Zr2Ge3SiN8 [R3m], substitutional Sb on the Si site (SbSi), 1 of 4 replaced
functional: PET-OMat-S (machine-learned potential)
substitution energy: 2.97 eV

Ge [P-3m1], Rh substituting for Ge, 1 in 36
functional: r2SCAN
remark: doubtful
substitution energy: 0.36 eV